Simulation summary

DFT-r2SCAN gives VZn [P4/mmm] a V/N of 14 Å3/atom.

DFT-r2SCAN gives BaCoS2 [Cmcm] a calculated smallest valence-to-conduction band separation at the same k-point of 1.29 eV.